Simulation summary

Compound	Symmetry	Case	Theory	Remark	Result
4H-SiC	-	aluminum atom occupying a silicon lattice site paired with an aluminum atom occupying a silicon lattice site (Al_Si–Al_Si), 4H polytype, charge 0, spin 1, on the quasi-cubic site of Si and the quasi-cubic site of Si, about Cs symmetry, nucleus: Si with 4 C at 1.84 to 1.89 Å, 1.84 Å from the atom with the most spin	DD-PBE0 on HSE06 geometries	the ground state is unsure; probably depends on the cell's size	net unpaired spin inside the atomic Voronoi polyhedron 0.007 electrons
monoclinic HfO2	P21/c	Ta on Hf's site next to interstitial H, charge -1, spin 1/2, about C1 symmetry, nucleus: Hf with 7 O at 2.07 to 2.25 Å, 3.49 Å from the atom with the most spin	r²SCAN on HSE06 geometries	-	net unpaired spin inside the atomic Voronoi polyhedron 0.010 electrons
α-Al₂O₃	No. 167	gallium atom occupying an aluminum lattice site paired with a silicon atom occupying an aluminum lattice site (Ga_Al–Si_Al), charge 0, spin 1/2, about C3 symmetry, nucleus: Si with 6 O at 1.81 to 1.82 Å, part of the defect, 2.9 Å from the atom with the most spin	HSE	this charge is never the stable one	net unpaired spin inside the atomic Voronoi polyhedron -0.001 electrons; N_p↑ − N_p↓ in the atom's PAW sphere -0.001 electrons
zinc-blende SiGe	-	gallium atom occupying a silicon lattice site paired with a gallium atom occupying a silicon lattice site (Ga_Si–Ga_Si), an ordered alloy, charge -1, spin 1/2, about C2v symmetry, nucleus: Si with 4 Ge at 2.39 to 2.41 Å, 4.58 Å from the atom with the most spin, mean of 4 alike	HSE	the cell is far too small for this state	net unpaired spin inside the atomic Voronoi polyhedron 0.004 electrons; N_p↑ − N_p↓ in the atom's PAW sphere 0.001 electrons; d-orbital spin population in the atom's PAW sphere 0.001 electrons